According to PBEsol on HSE06 geometries, a Sn<sub>Hf</sub>-S<sub>O</sub> pair in monoclinic hafnium dioxide in P2<sub>1</sub>/c, no. 14 (charge -1, spin 1/2, on the O site with 3 Hf at a mean 2.08 Å, about C1 symmetry, nucleus: O with 3 Hf at 2.11 to 2.19 Å, 2.46 Å from the atom with the most spin) (remark: this charge is never the stable one) has a ¹⁷O A<sub>iso</sub> of -27.1 MHz, an anisotropic ¹⁷O hyperfine coupling constant b (A∥ = a + 2b) of -3.89 MHz, an e²qQ/h for ¹⁷O of -0.69 MHz and a site spin magnetisation (Voronoi-cell integration) of 0.040 electrons. According to PBEsol, the band of the bend of OH bonded to Si (mixed with the Si-O stretch of OH bonded to Si; motion of the slab's own bonds; the higher in wavenumber of 2 such; one mode per cell) at the reacting site after the step Mg-O-H* + HfCl4 → Mg-O-HfCl3* + HCl (earlier: MgCp2 binds at O-H and loses Cp as CpH, then H2O replaces the grafted group's Cp with OH, releasing CpH) on α-cristobalite SiO<sub>2</sub>(101) with a single-silanol density of 4.9 nm⁻² (simulation cell of 1.6 nm²) (remark: not checked against measurements; the product may have lower forms) has an infrared intensity per cell for polarization perpendicular to the surface of 15 km/mol. According to r2SCAN+rVV10, the etch step *Ga + *AsH2 + HF(g) → *Ga-F + AsH3(g) (HF turning AsH2 into AsH3, with its F going to Ga; once the site has reacted with 2 HF) on bare In<sub>0.5</sub>Ga<sub>0.5</sub>As(110) slab (in-plane cell area of 1.46 nm²) (remark: the alloy is an ordered stand-in) has a length of the new gallium–fluorine bond in the reaction product of 1.78 Å. At the PBEsol level, a kink in the {100}-microfaceted close-packed step (A step) on the (111) surface of aluminum in Fm-3m, no. 225 (from the unreconstructed (659) vicinal surface, kink spacing 9.9 Å, terrace width 9.4 Å) shows a reduction in kink energy due to relaxation of 45 meV and a number of extra broken bonds per kink relative to the straight step (3.41 Å cutoff) of 1. According to r2SCAN, niobium trialuminide in I4/mmm, no. 139 (D0₂₂ type, tensile loading along [001] superimposed on 2 GPa hydrostatic tension held fixed, remaining stresses relaxed, stress and strain referred to the hydrostatically stretched state) has a σ<sub>true</sub> (tension, ε = 15%) of 26.9 GPa. At the RPBE//rev-vdW-DF2 level, the CoSi<sub>2</sub>(111) surface reaction Si<sub>2</sub>Cl<sub>6</sub>* → SiCl<sub>2</sub>SiCl<sub>3</sub>* + Cl* (Si-terminated slab, 16.1 at./nm² of preadsorbed Si) (A = 1.12 nm²) shows a saddle-point energy with respect to the gaseous reactant of 1.61 eV and a transition-state energy relative to that on the clean surface, both referenced to the gas phase of -0.09 eV. At the HSE06 on r2SCAN geometries level, an O atom (bonded to 1 In and 1 Ga; 2.58 Å from the defect) at interstitial H (charge -1; as H on metal; nearest metals In at 1.9 Å, In at 2.0 Å, Ga at 3.2 Å, Ga at 3.2 Å and In at 3.5 Å) in amorphous InGaO_x (In/Ga = 1/2) (remark: such values missed their lab check; a learned potential made the glass; usually not the lowest form at this charge; includes a lasting rearrangement of the glass) shows a C_Q (e²qQ/h) of ¹⁷O of -6.52 MHz. At the PBEsol on r2SCAN geometries level, a Cd<sub>i</sub> center in titanium disilicide in Fddd, no. 70 (remark: not checked against measurements; it pushes an atom of Si off its site) shows a solution energy of Cd relative to bulk Cd of 4.50 eV.